Calculated properties

Formula	Symmetry	Functional	Result
TaRhGa	P-62m	r²SCAN	quadrupole coupling size (Ga) 25.1 MHz; highest NQR line (Ga) 12.7 MHz
C4H5N3	Cmc21	r2SCAN+rVV10	volume 9 Å³ per atom
C5H5N6NaO	P21/c	r2SCAN+rVV10	distance to the next valence band 0.00 eV
Pd8Cu3	C2/m	r²SCAN	volume 14 Å³ per atom
WTe2	P-6m2	r2SCAN+rVV10	nearest neighbours (W–Te) 2.72 Å
Rb2CuInCl6	Fm-3m	r2SCAN with spin–orbit coupling	valence spin splitting 0.00 meV; valence spin splitting coefficient α 0.00 eV Å; conduction spin splitting 0.00 meV; conduction spin splitting coefficient α 0.00 eV Å
YScRuPt	F-43m	r²SCAN	colour CIELAB (L*) 72; colour CIELAB (a*) 9; colour CIELAB (b*) 6; colour CIELAB (C*) 11
Ba7Ta3O15	P1	r²SCAN	calculated least direct gap slope with log volume 0.20 eV; hydrostatic bulk modulus 81.8 GPa
Ta3TeI7	P3m1	r2SCAN+rVV10	mean Bader charge (Ta) 1.27 e; mean Bader charge (Te) -0.53 e; mean Bader charge (I) -0.47 e
La3Pt5Al6	Pmmn	r²SCAN	nearest neighbours (Pt–Al) 2.57 Å; nearest neighbours (La–Pt) 3.07 Å
Ba3Sc2UO9	P-3m1	r²SCAN	electron density of states mass 32 m_e; effective density of conduction states at 300 K 4.5e+21 per cm³; distance to the next conduction band 0.77 eV; hole mass 1.7 m_e; hole density of states mass 5.3 m_e; effective density of valence states at 300 K 3.1e+20 per cm³
C8H10Br2N6Zn	P-1	HSE06	calculated band gap 3.8 eV
SrIr2As2	P3221	r²SCAN	mean electron mass 0.49 electron masses
SrMg4AgIn2	R-3m	r²SCAN	colour CIELAB (L*) 89; colour CIELAB (a*) -1; colour CIELAB (b*) -3; colour CIELAB (C*) 3
Ca3LaCr2Ti2O12	P1	r2SCAN+U	mean Bader basin volume (Ca) 11.4 Å³; mean Bader basin volume (La) 16.6 Å³; mean Bader basin volume (Cr) 7.0 Å³; mean Bader basin volume (Ti) 6.6 Å³; mean Bader basin volume (O) 12.1 Å³
CaAg11Al	C2/m	r²SCAN	reflectance (450 nm) 77 %; reflectance (550 nm) 82 %; reflectance (633 nm) 83 %; reflectance (650 nm) 84 %
Tl2PuO2F4	C2/m	r2SCAN+U	field gradient Vzz (Tl) -4.87 ×10²¹ V/m²; field gradient's asymmetry (Tl) 0.43; field gradient Vzz (O) 3.95 ×10²¹ V/m²; field gradient's asymmetry (O) 0.00; quadrupole coupling size (O) 2.45 MHz; highest NQR line (O) 0.734 MHz
Ba6Au3Br2	C2/m	r²SCAN	calculated band gap with spin-orbit coupling 0.00 eV
ThTe2Br2	C2/m	r2SCAN+rVV10	field gradient Vzz (Th) 5.50 ×10²¹ V/m²; field gradient's asymmetry (Th) 0.89; quadrupole coupling size (Th) 414 MHz; highest NQR line (Th) 111 MHz; field gradient Vzz (Br) -9.73 ×10²¹ V/m²; field gradient's asymmetry (Br) 0.94
SrYAgS3	Pnma	r²SCAN	distance to the next valence band 0.00 eV
KSrInCl6	P-31c	r2SCAN+rVV10	hole mass (in the ab plane) 21 m_e; hole mass (along c) 3.7 m_e
NiRh3B2	C2/m	r²SCAN	states at the Fermi level 0.57 per eV per atom
Ho5Tl3	P63/mcm	r²SCAN	states at the Fermi level per eV per atom of its element (Ho 5d) 1.06; states at the Fermi level per eV per atom of its element (Tl 6s) 0.018; states at the Fermi level per eV per atom of its element (Tl 6p) 0.84
NbZnGa	Amm2	r²SCAN	mean Bader charge (Nb) 0.66 e; mean Bader charge (Zn) -0.29 e; mean Bader charge (Ga) -0.37 e